Computed values

When sodium diffusing by the vacancy mechanism in cubic Ni3Si (Pm-3m, #221) (on the Ni sublattice, in a pair with one Ni vacancy) is calculated with PBEsol on r²SCAN geometries (remark: not checked against measurements; an upper bound; activation energies built on it missed their lab check), the migration barrier (in all three dimensions) is 1.34 eV and the top of the highest hop in which the guest moves (above the lowest guest-vacancy pair) is 1.33 eV.
We ran r2SCAN meta-GGA on an O atom (bonded to 2 In and 2 Ga; 2.47 Å from the defect) at interstitial H (charge -1; as H on metal; nearest metals Ga at 1.7 Å, In at 1.8 Å, Ga at 2.3 Å, In at 2.8 Å and Ga at 3.6 Å) in amorphous InGaO_x (In/Ga = 1/5) (remark: not checked against measurements; a learned potential made the glass; usually not the lowest form at this charge; without the cell's charged background, about 0.2 eV higher per unit of positive charge; with the core hole its sign may differ) and found that its initial-state O 1s binding-energy shift (relative to its element's mean in the defect-free film) is -0.02 eV and its initial-state O 1s binding-energy shift (relative to the same atom without the defect) is -0.05 eV.